Calculated properties

ZrSeTe in P3m1 | PBE+D3(BJ) | V/N: 26.5 Å^3/atom